Simulation summary

Calculations on orthorhombic AgAuI2 (space group No. 72) with HSEsol yield a calculated smallest valence-to-conduction band separation at the same k-point of 2.70 eV, a calculated energy gap including spin-orbit interaction of 2.51 eV, a density of 6.42 g/cc and an E_compound − E_competing phases of 17 meV/atom.